Simulation summary

a tetragonal BSi2P(110) slab (space group I-42d) (12.3 Å thick) was studied in DFT-HSE06 (remark: doubtful: the run may have ended in a false, metastable or unconverged electronic or spin state), where its work function equals 5.0 eV.
The (10-11) surface of Co3Cu2 (space group R-3m) (4.3 Å film) was studied in DFT-PBEsol, where its work function equals 4.6 eV.
Within DFT-PBEsol, a tetragonal SrIn8(100) slab (space group I4/mmm) (9.8 Å thick) (remark: doubtful: the cells may differ in a second way, such as a distortion that only some of them made, so their differences needn't come from the stated change) is found to have a work function of 4.0 eV.
A freestanding sheet of titanium(I) fluoride (TiF) was studied in DFT-r2SCAN, where its work function equals 4.1 eV.
Within DFT-r2SCAN, a thin (11-20)-oriented layer of LaAg2Zn (with a thickness of about 11 Å, orientation given in the ordered crystal's own axes) is found to have a work function of 3.6 eV.
Within DFT-HSE06, an orthorhombic TaPt(100) slab (space group Pmma) (16.1 Å thick) is found to have a work function of 4.9 eV.
The (110) surface of ScNi2Zn (space group P4/mmm) (6.6 Å film) was studied in DFT-r2SCAN, where its work function equals 4.2 eV.
Within DFT-r2SCAN, the (100) surface of AgAl (space group P4/mmm) (12.8 Å film) is found to have a work function of 4.1 eV.
Within DFT-PBEsol, the (11-20) surface of Ge3Si2C (space group P3m1) (7.3 Å film) is found to have a work function of 4.6 eV.
a rhombohedral Sc4Ir2Rh(10-11) slab (space group R-3m) (7.6 Å thick) was studied in DFT-r2SCAN, where its work function equals 3.0 eV.
Within DFT-PBEsol, a monoclinic CoMnS3(010) slab (space group P21/m) (9.8 Å thick) (remark: doubtful) is found to have a work function of 5.3 eV.
Within DFT (LDA), a tetragonal Ca2Mg3Y(110) slab (space group P4/mmm) (10.8 Å thick) is found to have a work function of 3.4 eV.
a monoclinic InSn3Bi(100) slab (space group P21/m) (7.7 Å thick) was studied in DFT (LDA), where its work function equals 4.0 eV.
a rhombohedral Mo3N2(10-11) slab (space group R-3c) (8.3 Å thick) was studied in HSE03, where its work function equals 4.1 eV.
Within DFT-r2SCAN, the (110) surface of CaY2Cu (space group P4/mmm) (9.9 Å film) is found to have a work function of 2.9 eV.
a tetragonal Fe8Ni(100) slab (space group I4/mmm) (8.4 Å thick) was studied in DFT-r2SCAN, where its work function equals 3.7 eV.
Within DFT (LDA), a sheet of Ta2CrS5Se (space group Cm) (2 layers) (remark: doubtful) is found to have a work function of 6.1 eV.
Within HSEsol, a freestanding sheet of WSnS4 is found to have a work function of 6.3 eV.
The (10-10) surface of hexagonal ZrO (space group P-62m) (12.1 Å film) was studied in DFT-PBEsol, where its work function equals 3.6 eV.
Within DFT-PBEsol, an orthorhombic ZrGa2(010) slab (space group Cmmm) (12.8 Å thick) is found to have a work function of 4.0 eV.
an orthorhombic Sc2Pt2Ga(100) slab (space group Immm) (4.2 Å thick) was studied in DFT-PBEsol, where its work function equals 4.1 eV.
A thin (10-10)-oriented layer of Zr6Ga2Al (with a thickness of about 13 Å, orientation given in the ordered crystal's own axes) was studied in N12, where its work function equals 3.4 eV.
A freestanding sheet of rhombohedral GeBiGaTe4 (space group R3m) (2-layer stack) was studied in r2SCAN+rVV10 (remark: doubtful), where its work function equals 4.8 eV.
Within DFT-HSE06, a tetragonal Pt4Pd5Zn4(110) slab (space group I4/m) (13.7 Å thick) is found to have a work function of 4.9 eV.